Calculated properties

1. OH-terminated α-cristobalite SiO2(101) with 4.9 single Si-OH groups per nm², band of the bend of OH bonded to Si (the higher in wavenumber of 2 such; one mode per cell) at the reacting site after the step O-HfCl3* + N2H4 → O-HfCl2(NHNH2)* + HCl (earlier: HfCl4 binds at O-H and loses Cl as HCl), cell area 1.6 nm²: r2SCAN+rVV10 (remark: not checked against measurements; the product may have lower forms) integrated IR absorption intensity per cell, polarised along the surface normal 0.2 km/mol
2. Si(001)-(2×1) surface terminated with hydrogen except at the reaction site, band of the symmetric Ge-H stretch of GeH3 bonded to Si (2 modes per cell) at the reacting site after the step Ge2H6(g) → GeH3* + GeH3* (at the two atoms of one dimer (bare Si and bare Si)), cell area 2.4 nm²: r2SCAN+rVV10 (remark: not checked against measurements; this method's intensities are noisy on Si and Ge, and weak ones by twofold or more; the product may have lower forms) integrated IR absorption intensity per cell, polarised along the surface normal 60 km/mol
3. β-Si3N4(0001) with NH2 and NH coverages of 6.0 and 6.0 nm⁻², band of the N-H stretch of weakly hydrogen-bonded NH bonded to two Si (one mode per cell) at the reacting site before the step N-MoF5* + NH3 → N-MoF4(NH2)* + HF (earlier: MoF6 binds at N-H and loses F as HF; one surface proton had also moved), cell area 1.5 nm²: PBEsol (remark: not checked against measurements; rough, from few k-points) in-plane IR intensity per cell (x + y) 490 km/mol